First-principles data

| crystal | case | method | ⁶⁹Ga quadrupole coupling constant [MHz] | asymmetry parameter of the electric-field-gradient (EFG) tensor | N↑ − N↓ in the atom's Voronoi cell [electrons] | integrated s spin density inside the atomic PAW sphere [electrons] | atomic p spin population ρ_p (PAW sphere) [electrons] | atomic d spin population ρ_d (PAW sphere) [electrons] |
|---|---|---|---|---|---|---|---|---|
| gallium(III) nitride (GaN) | Li(Ga)-O(N) pair, charge +1, spin 1, about C1 symmetry, nucleus: Ga with 4 N at 1.92 to 1.95 Å, 1.95 Å from the atom with the most spin | HSE06 | 13.4 | 0.55 | -0.007 | -0.006 | -0.011 | 0.009 |